Computed values

Crystal; Symmetry; System; Method; Result; lab value
SrInVO₄; I4mm; -; PBEsol; N(E) within ~0.2 eV of E_F 0.266 states/eV per atom; -
Ti₂WPtSi₄; Pm; at 4 GPa; PBEsol; N(E) within ~0.2 eV of E_F 0.424 states/eV per atom; -
elemental tin; P6₃/mmc; -; PBEsol; "N(E) within ~0.2 eV of E_F 0.051 states/eV per atom; Voigt–Reuss–Hill shear modulus 22.24 GPa; Hill-averaged Young's modulus 56.77 GPa; C11 74.27 GPa; C12 29.75 GPa; C13 22.46 GPa"; "Sn (I41/amd): shear modulus = 20 GPa; Sn (β (tetragonal), I41/amd): Young's modulus = 44 GPa"
TiSnTe₄; P2/m; under uniaxial strain of +2% in the [010] direction, other dimensions fixed; PBE; N(E) within ~0.2 eV of E_F 0.534 states/eV per atom; -